Computed values

At the DFT (r2SCAN) level, LiAc₂PuS₅ (Cmc2₁) shows a net magnetic moment μ of 0.0 μ_B/atom. At the DFT (r2SCAN) level, Ca₄NiAu (C2/c) shows a net magnetic moment μ of 0.0 μ_B/atom. According to DFT (r2SCAN), BaCaMg₂Rh (P4/mmm) has a net magnetic moment μ of 0.0 μ_B/atom. According to DFT (r2SCAN), La₂CrGa₆ (Fm3̄m) has a net magnetic moment μ of 0.0 μ_B/atom. At the DFT (r2SCAN) level, V₄PdPt₅ (P4/mmm) shows a net magnetic moment μ of 0.0 μ_B/atom. At the DFT (r2SCAN) level, Sc8RuZn2 (C2/m) shows a net magnetic moment μ of 0.1 μ_B/atom. According to DFT (r2SCAN), Sc2Fe2Al (Immm) has a net magnetic moment μ of 0.0 μ_B/atom. At the DFT (r2SCAN) level, V₂NiRh₉ (P4/mmm) shows a net magnetic moment μ of 0.0 μ_B/atom. According to r²SCAN+rVV10, C10H10MnN4O10 (P21/c) has a net magnetic moment μ of 0.1 μ_B/atom. At the DFT (r2SCAN) level, Fe₂PdPt₃ (Fddd) shows a net magnetic moment μ of 1.3 μ_B/atom. According to DFT (r2SCAN), Rb3Sr(BO3)2 (P-3m1) has a net magnetic moment μ of 0.1 μ_B/atom. According to r²SCAN+U, Na₂Ni₂PtO₆ (C2/m) has a net magnetic moment μ of 0.0 μ_B/atom. At the r²SCAN+U level, LiNiIrF₆ (P4₂nm) shows a net magnetic moment μ of 0.0 μ_B/atom. At the r²SCAN+rVV10 level, KRhUSe₃ (Cmcm) shows a net magnetic moment μ of 0.0 μ_B/atom. At the r²SCAN+U level, Sr₃CaCu₄O₈ (Pmmm) shows a net magnetic moment μ of 0.0 μ_B/atom. According to r²SCAN+rVV10, Na₂PbNpBr₈ (P2/m) has a net magnetic moment μ of 0.0 μ_B/atom. At the r²SCAN+U level, Tl2CdFeF6 (Immm) shows a net magnetic moment μ of 0.0 μ_B/atom. At the DFT (r2SCAN) level, MgHf2MnIr2Al2 (P-4m2) shows a net magnetic moment μ of 0.0 μ_B/atom. According to r²SCAN+U, Ca₅Cr₃O₁₂Cl (P6₃) has a net magnetic moment μ of 0.0 μ_B/atom. According to r²SCAN+rVV10, Tl₃MnPa₂S₆ (C2/m) has a net magnetic moment μ of 0.0 μ_B/atom. According to DFT (r2SCAN), NiInCr4Se8 (F-43m) has a net magnetic moment μ of 0.0 μ_B/atom. According to DFT (r2SCAN), K₆TiF₁₂ (R3̄) has a net magnetic moment μ of 0.1 μ_B/atom. At the DFT (r2SCAN) level, TaFeGa (Imma) shows a net magnetic moment μ of 0.8 μ_B/atom. At the DFT (r2SCAN) level, Rh₃Cu₅ (R3̄m) shows a net magnetic moment μ of 0.1 μ_B/atom.